First-principles data

* the first transition state in the aqueous oxidation of the Si-H bond of SiH2(SiH3)-H (a cluster model of silicon) by H2O2 with F⁻, 3 further explicit waters, etchant at 1 mol/L, its parts already together, multistep oxidation; at this point: Si-F forms: ωB97M-V/SMD//B3LYP-D4 Si-H Wiberg bond order (bond to the leaving group) 0.84, intrinsic atomic orbital charge on the central Si 0.46 e, intrinsic atomic orbital charge on the leaving H -0.24 e, Si-F Wiberg bond order (forming bond) 0.14
* amorphous multicomponent oxide with In, Ga and Zn cations in a mole ratio of 2:3:1, O atom (bonded to 2 In, 1 Ga and 1 Zn at 1.96 to 2.33 Å), quenched, defect-free, sample ID 6: r²SCAN with semicore states (remark: such values missed their lab check; a learned potential made the glass) quadrupole coupling C_Q of ¹⁷O -2.08 MHz
* IGZO (InGaZnO4) (P2/m), N-Si pair (N_O–Si_Ga), no cation disorder, O site with first shell of 2 Ga + 2 Zn at mean distance 2.03 Å, net spin moment 1 μB in charge state +3 and 0 μB in charge state +2: DD-r²SCAN (remark: the pair isn't bound at some charges; such values missed their lab check) emission width at 0 K (electron capture at charge +3) 0.54 eV
* amorphous multicomponent oxide with In, Ga and Zn cations in a mole ratio of 2:1:3, Zn atom (with a share of the trapped electrons; neighbours O at 1.95, 2.02 and 2.03 Å; nearest metal Ga at 2.53 Å; 1.72 Å from the defect) at an O vacancy (charge 0; the missing O was bonded to 1 Ga and 3 Zn; nearest metals Ga at 1.6 Å, Zn at 1.7 Å, Zn at 1.9 Å, Zn at 2.4 Å and Zn at 3.4 Å): r²SCAN (remark: a learned potential made the glass) gain of s electrons in the atom's sphere (relative to the same atom without the defect) 0.06
* 2C_S (adjacent sites, opposite S planes) in freestanding 1L 2H-WS2: dielectric-dependent range-separated hybrid r²SCAN (remark: such values missed their lab check) transition level above valence band (+1/0) 0.19 eV, transition level below conduction band (+1/0) 2.74 eV, transition level relative to the vacuum level (+1/0) -6.24 eV, transition level above valence band (0/-1) 1.36 eV, transition level below conduction band (0/-1) 1.57 eV, transition level relative to the vacuum level (0/-1) -5.08 eV
* ZrO2:(Ge,Ti) in the polar Pca2₁ phase, on 6.25% and 6.25% of cation sites respectively, cell and ions relaxed to zero stress, single Zr28Ge2Ti2O64 SQS cell, single-domain state, 1 along the long axis, 3 along P measured from the fluorite phase: r²SCAN (remark: not checked against measurements; the polar phase is strongly distorted) piezoelectric constant e33 -2.00 C/m², piezoelectric constant e31 -2.09 C/m², piezoelectric constant e32 -1.52 C/m², piezoelectric constant e15 -0.34 C/m², piezoelectric constant e24 1.01 C/m²
* reaction of SiF3(SiH2PH2) with H2O2 in water to give SiF3(OSiH2PH2) and H2O, un-ionized molecules at 1 M in pure water, without explicit solvation: r²SCAN-D4/SMD//B3LYP-D4 (remark: checked against only a few measurements) Gibbs energy of reaction at 25 °C -528.7 kJ/mol
* α-quartz SiO2(0001) surface at a geminal hydroxyl coverage of 9.7 nm⁻², Si atom (bonded to 2 F, and to O of the surface) of intact adsorbed SiF2, at a coverage of 0.70/nm²: PBEsol ΔSCF on r²SCAN+rVV10 geometries (remark: not checked against measurements) core-level Si 2p3/2 binding-energy shift (relative to Si bonded to 2 F in gaseous SiF2) -2.23 eV
* dissociation of adsorbed RhCl(CO)2 into adsorbed Rh(CO)2 and Cl on Al/Rh-terminated RhAl(110) with 11.9 preadsorbed H atoms per nm², surface cell area 1.01 nm²: rev-vdW-DF2 (remark: this method missed its lab check on clean surfaces' barriers; the barrier may be too high, as the path starts above the reactants' lowest state; the saddle has no imaginary mode on a rigid slab; the clean surface's value is doubtful) energy of the transition state less that on the clean surface, both relative to the gas 0.83 eV
* C-doped 2H-WS2 (P63/mmc) with 2.08% of S sites substituted (7.7×10²⁰ cm⁻³), non-SOC calculation, bulk layered phase, ordered array of charge-neutral dopants, undoped lattice constants from r2SCAN+rVV10: r²SCAN on r²SCAN+rVV10 geometries (remark: not checked against measurements) calculated band gap of the undoped host 1.149 eV, calculated gap between the doped cell's filled and empty bands (at the sampled k-points) 0.616 eV
* interstitial H near the interface of SiO2 on Si0.75Ge0.25(110) strained to Si, 2.2 Å inside the Si0.75Ge0.25 from interface no. 1, bonded to 2 Si for the +1 charge state, to 1 Si for the -1 charge state: HSE (remark: one site in one model; this method missed its lab check) isotropic Si-29 hyperfine coupling of the atom with the most spin (charge state 0) -351.7 MHz
* an extra Sb atom in amorphous Cu50Ta50, relaxed from the largest voids, mean over sites: r²SCAN (remark: not checked against measurements; a learned potential made the glass) solution energy (against bulk Sb) 0.63 eV, solution energy at the easiest hop's saddle (against bulk Sb) 1.76 eV
* intermediate of the gas-phase reaction RuCp2 + Si(OCH3)(OSiH3)3 → Ru(CH3O)Cp + Si(OSiH3)3(cyclo[CHCHCHCHCH]), singlet, with both the old and the new bonds; second reactant: a molecular model of a methoxy group; surface modeled: silica: ωB97X-D3(BJ) Si-C distance (bond that the reaction forms) 1.89 Å, Si-C Mayer bond order (bond that the reaction forms) 0.96
* a-InGaO (In:Ga = 1:1), O atom (bonded to 3 Ga; 2.38 Å from the defect) at an O vacancy with one H 3.2 Å away (charge -1; as H on metal; the missing O was bonded to 1 In and 2 Ga; the metals nearest to the vacant site are In at 1.7 Å, Ga at 1.7 Å, Ga at 2.2 Å, Ga at 2.6 Å and Ga at 3.5 Å): HSE06 on r²SCAN geometries (remark: such values missed their lab check; a learned potential made the glass; metals trap two of the electrons, and in HSE06 such forms are almost never as stable as charge +1; includes a lasting rearrangement of the glass) quadrupole coupling C_Q of ¹⁷O 5.82 MHz
* tetragonal (P42/nmc) Hf0.5Zr0.5O2 with La on 6.25% of the cation sites, Y on 6.25% of the cation sites and compensating vacancies on 3.12% of the O sites, stress-free, one quasi-random Hf14Zr14La2Y2O62 cell: r²SCAN (remark: not checked against measurements; the tetragonal cell is distorted, and is tetragonal only on average) mean optical permittivity 4.79
* polar orthorhombic (Pca21) Hf0.5Zr0.5O2 with La on 9.38% of the cation sites and V on 9.38% of the cation sites, stress-free, one quasi-random Hf13Zr13La3V3O64 cell, single domain, axis 1 the long one and 3 along the polarization as counted from fluorite: r²SCAN+rVV10 (remark: not checked against measurements; the polar phase is strongly distorted) elastic constant C11 207 GPa, elastic constant C22 314 GPa, elastic constant C33 325 GPa, elastic constant C23 122 GPa, elastic constant C13 69 GPa, elastic constant C12 87 GPa
* amorphous In-Zn oxide (In:Zn = 1:5), Zn atom (bonded to 4 O; 3.59 Å from the defect) at interstitial H (charge +1; as a hydroxyl; nearest metals Zn at 2.2 Å, Zn at 2.4 Å, Zn at 2.5 Å, Zn at 2.6 Å and Zn at 3.0 Å): HSE06 on r²SCAN geometries (remark: such values missed their lab check; a learned potential made the glass; includes a lasting rearrangement of the glass) quadrupole coupling C_Q of ⁶⁷Zn -23.8 MHz
* wurtzite GaN with In on 16.7% of the cation sites, (0001) film at +1% biaxial strain, one quasi-random Ga40In8N48 cell, lowest unconstrained path found for polarization reversal in 48 formula units: r²SCAN+rVV10 (remark: not checked against measurements) switching barrier 113.3 meV per formula unit
* tetragonal rutile tin dioxide, Hg replacing Sn (Hg_Sn), total magnetic moment 1 μB for q = +1 and 2 μB for q = 0: HSE (remark: such values missed their lab check) relaxation energy (charge +1, from the geometry of charge 0) 0.77 eV, Huang Rhys factor (charge +1, from the geometry of charge 0) 15, effective phonon energy (charge +1, along the +1/0 configuration coordinate) 44 meV, relaxation energy (charge 0, from the geometry of charge +1) 0.96 eV, Huang Rhys factor (charge 0, from the geometry of charge +1) 19, effective phonon energy (charge 0, along the +1/0 configuration coordinate) 45 meV
* bare β-Si3N4(0001), C atom (bonded to 3 H and Si; one of 3 alike) of intact adsorbed SiMe3(NMe2), coverage 0.67 per nm²: HSE06 ΔSCF on r²SCAN+rVV10 geometries (remark: not checked against measurements; the surface is metastable, as it has a lower form; at best metastable, as a reacted form is lower) core-level C 1s binding-energy shift (relative to C bonded to 3 H and Si in gaseous SiMe3(NMe2)) 0.46 eV
* reaction Al(CH3CH(CH2)CH3)2(hfac)* → Al(CH3CH(CH2)CH3)(hfac)* + CH3CH(CH2)CH3* on Al/Cu-terminated η2-CuAl(001) (axes b < c < a), hfac: hexafluoroacetylacetonate: r²SCAN+rVV10//rev-vdW-DF2 (remark: this method puts whole depositions too far uphill) reaction energy (each species adsorbed separately) -0.77 eV
* a shorted capacitor of polar (Pca21) ZrO2 (001) between W(110) electrodes, 8 cation planes thick, bcc W strained to fit the film, abrupt single-domain model, polarization counted from cubic fluorite, with 1/2 O added and 1/2 H added for each outermost cation at its top interface, polarized away from the top interface, at the interface that the polarization points away from: r²SCAN+rVV10 (remark: not checked against measurements) distance from the film's outermost cations to the electrode's first plane 3.09 Å, buckling of the electrode's first plane 0.23 Å, Bader charge of the nearer half of the electrode 8.01 e/nm², mean Bader charge of the film's outermost H -0.46 e, mean Bader charge of the film's outermost O -1.22 e, greatest height of the film's H beyond its outermost cations 2.08 Å
* hydroxylated monoclinic ZrO2 (-111) facet with 4.5 μ-OH groups per nm², O atom (bonded to H and C, and to Zr of the surface; donating an H bond to O) of intact adsorbed CF3COOH, at a coverage of 0.75/nm²: PBEsol ΔSCF on r²SCAN+rVV10 geometries (remark: its lab check passed, but had no case like this; at best metastable, as a reacted form is lower; a bond of the surface opens) core-level O 1s binding energy (from the vacuum level of the adsorbate-free surface, calibrated to one measured line) 537.29 eV, core-level O 1s binding-energy shift (relative to the substrate's own line) 2.46 eV
* diffusion of Co along the (10-13)[1-210] symmetric tilt GB in hcp Ru: RPBE (remark: the same calculation in r2SCAN missed its lab check) energy of the substitutional Co above the most stable state of Co there 0.00 eV, energy of the pair of substitutional Co and a vacancy on Ru sites above the most stable state of Co there 1.86 eV, energy of the Co interstitial or interstitialcy above the most stable state of Co there 2.41 eV
* elementary step SiH3Cl* → SiH2Cl* + H* on the Si termination of tetragonal WSi2(112) at 18.5 nm⁻² W precoverage, surface cell area 1.24 nm²: harmonic transition-state theory on RPBE//rev-vdW-DF2 (remark: an adsorbed state may be short-lived; the surface itself rearranges; the layer rearranges into a higher form than its reference, and a lower one may exist; the layer is metastable; only an estimate, as no saddle converged; may be too fast, as any rise to the separated fragments isn't counted; a reactant or product has no intact minimum) log10 of the backward rate constant in s⁻¹ (300 °C, per site at unit coverages) 1.8
* adsorbate-free Co (0001) facet, C atom (bonded to H and 2 N; C-N 1.32 to 1.34 Å) of intact adsorbed 1,2,4-triazole, at a coverage of 1.19/nm²: RPBE ΔSCF on r²SCAN+rVV10 geometries (remark: not checked against measurements; a charge-transfer final state, so the main line may lie higher) core-level C 1s binding-energy shift (relative to C bonded to H and 2 N in gaseous triazole, 1.32 and 1.34 Å from its heavy neighbours, after adding the adsorbate-free surface's work function) -1.58 eV
* gaseous SnH(NH2), name: amidohydridotin: binary-encounter-Bethe (BEB) theory on G0W0 levels//ωB97X-D3(BJ) (remark: not checked against measurements) total electron-impact ionization cross section at 70 eV 7.93 Å², total electron-impact ionization cross section at 100 eV 7.35 Å², total electron-impact ionization cross section at 200 eV 5.47 Å², total electron-impact ionization cross section at 500 eV 3.06 Å², total electron-impact ionization cross section at 1000 eV 1.82 Å²
* Os-doped 2H-MoSe2 (P63/mmc) with 4.17% of Mo sites substituted (6.7×10²⁰ cm⁻³), bulk layered material, dopants in the neutral charge state, periodically repeated, pristine-host r2SCAN+rVV10 cell, C2v (mm2) point symmetry at the dopant site, without SOC: LAK on r²SCAN+rVV10 geometries (remark: not checked against measurements; another form is close in energy, and other methods may prefer it) calculated mean energy of the impurity band in the gap (above the valence band edge) 0.45 eV, calculated bottom of the impurity band in the gap (above the valence band edge) 0.32 eV, calculated top of the impurity band in the gap (above the valence band edge) 0.52 eV, filling of the impurity band in the gap 100 %, share on Os of the impurity band in the gap 22 %, share on Os's neighbors of the impurity band in the gap 10 %
* amorphous multicomponent oxide with In, Ga and Zn cations in a mole ratio of 5:1:6, O atom (bonded to 1 In, 1 Ga and 2 Zn; 2.47 Å from the defect) at an O vacancy with one H 2.7 Å away (charge -1; as H on metal; the missing O was bonded to 2 In and 2 Zn; the metals nearest to the vacant site are In at 1.7 Å, Zn at 1.9 Å, In at 2.0 Å, Zn at 2.7 Å and Ga at 3.6 Å): HSE06 on r²SCAN geometries (remark: such values missed their lab check; a learned potential made the glass; it may ionize in a larger cell; metals trap two of the electrons, and in HSE06 such forms are almost never as stable as charge +1) quadrupole coupling C_Q of ¹⁷O 1.47 MHz
* reaction Ni(CH2CHCH2)2(g) + 3 [Al(CH3)2Cl]2(g) + 5/2 H2(g) → NiAl(s) + 2 Al(CH2CHCH2)(CH3)2(g) + 3 Al(CH3)Cl2(g) + 5 CH4(g): CCSD(T) with measured sublimation enthalpies and rev-vdW-DF2's formation energy of the solid reaction enthalpy at 298 K -0.23 eV
* CaTiO3-based perovskite alloy with 2 Ba on the Ca sublattice and 2 Hf on the Ti sublattice per 8 formula units, Cc (No. 9), one stress-free SQS cell, pseudocubic setting with a ≤ b ≤ c: r²SCAN+rVV10 (remark: not checked against measurements) lattice constant a 3.898 Å, lattice constant b 3.898 Å, lattice constant c 3.961 Å, volume per formula unit 60.18 Å³
* gas-phase protolysis Ru(MeCp)2 + HCl → Ru(MeCp)Cl + MeCpH, MeCpH: 1-methylcyclopentadiene: ωB97M-V//ωB97X-D3(BJ) Eckart tunneling factor at the highest transition state (100 °C) 1, Eckart tunneling factor at the highest transition state (200 °C) 1, Eckart tunneling factor at the highest transition state (300 °C) 1, Eckart tunneling factor at the highest transition state (400 °C) 1